First-principles data

BAlAsSb (Pmm2, #25) | r2SCAN (remark: doubtful: it includes the strain energy of another functional's geometry) | formation energy from the elements 0.09 eV/atom
rutile vanadium dioxide, [100] axis strained uniaxially by -2% | PBEsol | lattice constant c 2.810 Å | ρ 4.793 g/cm3 | ⟨dNN⟩ 1.905 Å | smallest first-neighbour distance of vanadium 1.905 Å | maximum first-shell V–neighbour separation r_max 1.914 Å | mean strain normal to the load axis 0.761 % [observed: unstrained VO2 (C4 (rutile type), P42/mnm): density 4.65 g/cm³; unstrained VO2 (rutile, P42/mnm): a = 4.555, c = 2.851 Å (metallic phase, above transition temperature)]